{"formula": "C2H4 on the bare rhodium (111) surface", "case": "1.01 intact molecules per nm²", "xc": "vdW-DF2", "min. d(C–Rh), adsorbate C to surface Rh [Å]": 2.26}